Simulation summary

Compound	Space group	Theory	Remark	Magnetic moment per atom [μB/atom]
CsHfF$_5$	P4/mmm	r2SCAN	-	0.00
Na$_8$Sr$_3$MgNi$_4$F$_{24}$	P1	r2SCAN	the magnetic order is undecided	0.00
Cs2Os2O9	Cm	r2SCAN	-	0.00
RbBaAgC4	I4mm	r2SCAN	-	0.00
BT8 elemental silicon	-	PBE	-	0.00
Li$_3$Ni$_4$MnO$_8$	R-3m	r2SCAN	the magnetic order is undecided	0.01
CaEu$_3$Se$_4$	Cmmm	r2SCAN+rVV10	-	2.62
CsCuCrF$_6$	Imma	r2SCAN+U	-	0.00
LiVFeSi	F-43m	r2SCAN	-	0.00
Gd$_2$NCl$_3$	Ibam	PBE	-	0.00
CuAu$_3$S$_4$	C2/m	r2SCAN+rVV10	-	0.00
LaRhTe	P63mc	r2SCAN	-	0.00
CsAu2TaTe4	P2	r2SCAN	-	0.00
LiVTcO$_5$	P-1	r2SCAN+U	-	0.00
Ge(TeO$_3$)$_2$	P2$_1$/c	HSE06	-	0.00
TlCuZrSe$_3$	Cmcm	PBE	-	0.00
SrZnAsF	P4/nmm	r2SCAN	-	0.00
downeyite (selenious anhydride)	-	r2SCAN	-	0.00
LiOs$_2$	P-3m1	r2SCAN	-	0.00
K$_9$V$_2$P$_4$F$_5$	Cm	r2SCAN	the magnetic order is undecided	0.10
β-gallium monosulfide	P6$_3$/mmc	r2SCAN+D4	-	0.00
ordered Na$_{0.5}$Li$_{1.5}$SO$_4$	R-3m	HSE06	-	0.00
Na2Si2O5	C2	HSE06	-	0.00
Rb$_2$PbO$_3$	Cmc2$_1$	PBE	-	0.00